second transition state in the aqueous cleavage of the Si-N bond of SiH(NH2)2-NHSiH3 (a cluster model of hydrogen-rich nitride or polysilazane) by HF2⁻, 3 further explicit waters, etchant at 1 mol/L, associative path; at this point: Si-F forms; B3LYP-D4/C-PCM; Si–N(leaving group) distance 1.771 Å; magnitude of the imaginary wavenumber 114 1/cm; r(Si–F, forming) 2.385 Å; attack angle relative to the bond to the leaving group 170 °
Cr5B3 (I4/mcm), r2SCAN structure; LAK; mean Fermi velocity vF 3.41 ×10⁵ m/s
gas-phase reaction Ga(NEt2)3 + H2S → Ga(NEt2)2(SH) + HNEt2; transition-state theory on PBE0-D3(BJ) (remark: not checked against measurements; the reactants first form a complex; the barrier from the reactants' complex may be much higher); lg(k′/s⁻¹) at 200 °C and 100 Pa coreactant partial pressure, pseudo-first-order 3.0; lg(k′/s⁻¹) at 300 °C and 100 Pa coreactant partial pressure, pseudo-first-order 2.7; lg(k′/s⁻¹) at 400 °C and 100 Pa coreactant partial pressure, pseudo-first-order 2.6
CHC(a) → CH(a) + C(a), Al3Sc(111), Al/Sc termination; RPBE//rev-vdW-DF2 (remark: not checked against measurements; an adsorbed atom has sunk below the surface); energy of reaction with all species adsorbed separately -0.14 eV
H-covered Si0.5Ge0.5(001)-2×1, strained to the lattice of Si (−2.0%), reaction SiH4(g) + H* → SiH3* + H2(g) (exchange with a surface group; the molecule's Si atom gives one of its own H atoms to the leaving group, and takes the surface's) at a surface Si atom, 2.36 nm² cell; ωB97M-V//r2SCAN+rVV10 (remark: not checked against measurements; one random arrangement of the alloy); binding energy before reaction (negative if bound) -0.27 eV; reaction energy from separated reactants to separated products -0.10 eV; reaction energy from separated reactants to adsorbed products, before desorption -0.15 eV; product desorption energy 0.05 eV
Hf0.5Zr0.5O2:Lu (Pca2₁, 6.25% cation-site substitution, 1.56% of O sites vacant for charge balance), 0 GPa, Hf15Zr15Lu2O63 quasirandom supercell, single configuration, single domain, 1-axis on the long axis, 3-axis on the polarization vector as defined from cubic fluorite; LDA (remark: not checked against measurements); elastic constant C11 398 GPa; elastic constant C22 393 GPa; elastic constant C33 385 GPa; elastic constant C23 136 GPa; elastic constant C13 134 GPa; elastic constant C12 167 GPa
methylated amorphous SiO2 with 2.8 Si-CH3/nm² and 1.4 OH/nm² (model of SiOCH), reaction O-H* + Ru(acac)2(CO)2 → O-Ru(acac)(CO)2* + Hacac (Ru(acac)2(CO)2 = bis(acetylacetonato)dicarbonylruthenium) at a full inhibitor layer of bis(dimethylamino)dimethylsilane (bound by SiMe2(NMe2)2 + H* → SiC4H12N* + C2H7N; 0.7 per nm²), 1.45 nm² supercell; rev-vdW-DF2//r2SCAN+rVV10 (remark: not checked against measurements; from a constrained structure, not a true saddle; one patch of a glass that a learned potential made; the slab may have a lower form); ΔETS (vs. separated reactants) 0.71 eV; activation energy from the adsorbed state 1.43 eV; change in transition-state energy on inhibition, inhibited minus uninhibited, most favourable site on each surface 0.33 eV
hydroxylated monoclinic HfO2(-111) with 2.3 terminal and 2.3 bridging OH/nm², reaction O-HfBr3* + H2O → O-HfBr2(OH)* + HBr (co-reactant's ligand exchange; following O-H* + HfBr4 → O-HfBr3* + HBr; the grafted Hf is bonded to two O and one OH of the surface), 1.31 nm² surface cell; r2SCAN+rVV10; ΔZPE_ads before reaction 0.11 eV
the reaction cyclo[CH2CH2CH2CH2CH]* → cyclo[CH2CH2CH2CHCH]* + H* on Ni/Si-terminated NiSi(111); harmonic transition-state theory on rev-vdW-DF2 (remark: this method missed its lab check on barriers); log10 k_fwd (s⁻¹) at 200 °C 0.7; log10 k_fwd (s⁻¹) at 300 °C 2.8; log10 k_fwd (s⁻¹) at 400 °C 4.4; log10 kb (s⁻¹ per site, unit coverages) at 300 °C 0.6
dissociation of SiBr2Cl2* into SiBrCl2* and Br* on the Si-terminated TiSi(210) surface (lattice parameters b < c < a); harmonic transition-state theory on RPBE//rev-vdW-DF2 (remark: the saddle is mainly another motion than the bond's breaking); log10 kb (s⁻¹ per site, unit coverages) at 300 °C -2.7; base-10 logarithm of the reactive sticking coefficient at 300 °C -9.1
Al-substituted Rh(110) (one host atom replaced in the top layer); BEEF-vdW on rescaled rev-vdW-DF2 geometries (remark: the same calculation in rev-vdW-DF2 missed its lab check on pure metals); Al_Rh defect formation energy with chemical potentials from solid Al and solid Rh -2.15 eV
Mo_5 on single-layer WS2, putative global minimum, unreacted with the surface; PBEsol (remark: the same calculation in r2SCAN+rVV10 missed its lab check; rests on an intact structure that is metastable against reacting with the surface); island binding energy per atom with respect to well-separated adatoms (> 0 if bound) 2.75 eV; energy required to detach a single atom from the cluster onto the bare surface as an isolated adatom 3.85 eV; E_f/atom, referenced to the bulk metal 2.86 eV; energy released per atom on forming the adsorbed cluster from free gas-phase atoms (positive if exothermic) 4.26 eV; fragmentation energy into adsorbed clusters of 3 and 2 atoms 4.89 eV